DFT results

crystal	space group	system	functional	remark	surface energy [J/m²]
HfY4N5 (110)	I4/m, No. 87	16.0 Å thick	LDA	doubtful: it includes the strain energy of another functional's geometry	2.08
Cd2Sr (110)	Imma, No. 74	6.4 Å thick	r²SCAN	-	0.75
lanthanum sesquiselenide (La2Se3)	R-3c, No. 167	(0001) facet, 6.5 Å thick	MS0	doubtful: it includes the strain energy of another functional's geometry	0.64
BaZn2AsSb	P4/nmm	(100) surface, 4.8 Å film	optB88-vdW	doubtful: it includes the strain energy of another functional's geometry	0.56
CoTi (001)	Cmcm, No. 63	6.0 Å thick	HSE12	doubtful: it includes the strain energy of another functional's geometry	2.74
Ni3Mn (100)	I4/mmm, No. 139	3.5 Å thick	r²SCAN	not the ground state; doubtful: it includes the strain energy of another functional's geometry	2.12
ordered Cd0.8Hg0.2S0.6Te0.4 (010)	Cm, No. 8	8.6 Å thick	r2SCAN+D4	-	0.38
Zn4Pd3Mg2 (010)	C2/m, No. 12	3.9 Å thick	r²SCAN	-	1.12
ordered Na0.8Li0.2I (100)	Immm, No. 71	8.9 Å thick	r²SCAN	-	0.22
Ba3NF3 (010)	P21/m, No. 11	6.0 Å thick	r²SCAN	-	0.55
ScZn2	P6/mmm	(11-20) surface, 8.6 Å film	r2SCAN+rVV10	-	1.86
ordered InP0.5As0.5 (11-20)	P-6m2, No. 187	9.7 Å thick	MS-B86bl	doubtful: it includes the strain energy of another functional's geometry	0.44
NbRu6Al5	Immm	(001) surface, 12.7 Å film	MACE-MPA-0 (machine-learned potential)	-	2.19
AlFe2LaO6 (100)	Imm2, No. 44	5.6 Å thick	HSE03	doubtful: it includes the strain energy of another functional's geometry	0.93
V3SiC (001)	Pnma, No. 62	22.2 Å thick	PET-OMAD-S (machine-learned potential)	-	2.72
Ni5Ir (10-10)	P-62m, No. 189	7.5 Å thick	LDA	doubtful: it includes the strain energy of another functional's geometry	3.00